Simulation summary

Task: estimate the PBEsol result for NaGaH in R3̄m, No. 166.
Answer: elastic tensor component C44 16.52 GPa, ν_VRH 0.213, longitudinal sound speed in the polycrystalline material 4.433 km s⁻¹, isotropic aggregate V_S 2.675 km s⁻¹ and Debye temperature (elastic) 342.6 K

Q: What does PBEsol give for GaInAsSb in P3m1, No. 156 (+0.75% biaxial strain in the (11-20) plane)?
A: The E(ε) − E(0) is 1.067 meV per atom and the average in-plane stress (tensile positive) is 0.796 GPa.